DFT results

DFT-HSE06 gives a neutral magnesium-on-gallium antisite defect in trigonal Mg3Y3PdGa2 (P31m, no. 157) (27-atom host supercell) a density of states within about 0.4 eV of the Fermi energy of 0.575 states/eV per atom. r2SCAN+SOC predicts that a substitutional molybdenum impurity at the tungsten site (14-fold site) in tetragonal Ta3W4Cr (P4/mmm, no. 123) (1-in-16 replacement) has a substitutional energy of -0.08 eV. r2SCAN+rVV10 gives a neutral molybdenum-on-chromium antisite defect in rhombohedral CrMoF6 (R-3, no. 148) (32-atom host supercell) a net μ_spin per cell of 24 μB and a largest local magnetic moment (spin contribution) of 2.626 μB. DFT-HSE06 predicts that orthorhombic Ir5Pt (Cmmm, no. 65) (remark: doubtful: it includes the strain energy of another functional's geometry) has a formation energy from the elements of 0.05 eV/atom. DFT-PBEsol gives tetragonal RuNi8 (I4/mmm, no. 139) a density of states within about 0.2 eV of the Fermi energy of 1.417 states/eV per atom, an electron spin polarization in an energy window around EF of -35.61 %, a polycrystalline shear modulus in the Voigt-Reuss-Hill approximation of 109.1 GPa, a VRH Young's modulus of 283.5 GPa, an elastic constant C11 of 410.6 GPa and an elastic constant C12 of 105.4 GPa. rVV10 predicts that mitrofanovite Pt3Te4 has a density of states within about 0.4 eV of the Fermi energy of 0.374 states/eV per atom. DFT-PBEsol gives a neutral zirconium-on-hafnium antisite defect in orthorhombic HfZr3 (Pmm2, no. 25) (Hf-rich environment, 32 atoms per supercell) an energy of formation of -0.01 eV. DFT-HSE06 gives the (100) face of monoclinic Pt2Pd2Ni5 (C2/m, no. 12) (10.4 Å thick film) a magnetic moment per atom of 0.71 μB/atom. DFT-HSE06 gives trigonal Cu6Hf2ZrAs6 (P-31m, no. 162) a density of states within about 0.4 eV of the Fermi energy of 0.115 states/eV per atom. DFT-HSE06 gives rhombohedral Sc2AsSb (R-3m, no. 166) (remark: doubtful: it includes the strain energy of another functional's geometry) a formation energy from the elements of -1.35 eV/atom. DFT-r2SCAN gives monoclinic Ga7SeN8 (Cm, no. 8) (dopant pair: middle) a calculated largest energy gap near the Fermi level of 1.293 eV and a calculated energy gap between occupied and unoccupied states of 1.293 eV. EAM (force field) gives Au8Ag3 (C2/m) a polycrystalline shear modulus in the Voigt-Reuss-Hill approximation of 31.96 GPa, a VRH Young's modulus of 89.70 GPa, a Voigt-Reuss-Hill Poisson ratio ν_VRH of 0.403, a longitudinal sound velocity vl (polycrystalline) of 3.397 km s⁻¹, a transverse sound velocity vt of the polycrystalline aggregate of 1.368 km s⁻¹ and a ΘD (elastic) of 180.2 K. MACE-MPA-0 (machine-learned potential) gives CaCuBi (P63mc) a polycrystalline shear modulus in the Voigt-Reuss-Hill approximation of 27.54 GPa, a VRH Young's modulus of 68.65 GPa, an elastic constant C11 of 91.67 GPa, an elastic constant C12 of 40.00 GPa, an elastic constant C13 of 29.50 GPa and an elastic constant C33 of 49.24 GPa. DFT-r2SCAN predicts that the (100) face of tetragonal Co2NiAl (I-4m2, no. 119) (7.3 Å thick film) has a magnetic moment per atom of 0.88 μB/atom. DFT-PBEsol predicts that chromium on a lattice site in fcc iridium (Fm-3m, no. 225) (1-in-27 replacement) has a substitutional energy of -1.08 eV. DFT-HSE06 gives the (11-20) face of rhombohedral Sc4RhInGa2 (R-3m, no. 166) (9.5 Å thick film) a calculated energy band gap of 0.00 eV.